formula; space group; system; theory; remark; net μ_spin per cell [Bohr magnetons]; maximum local spin moment [Bohr magnetons]
C5Si4Sn; P3m1; substitutional P impurity at the C site (site 3 of 5), 1 out of 15; PBE; doubtful; 0.185; 0.005
CdCr2Se4; I4_1/amd; substitutional Cl impurity at the Se site, 1 out of 16; RPBE; doubtful: the moment doesn't fit the electron count, so bands are partly filled on this k-mesh; 24.89; 3.402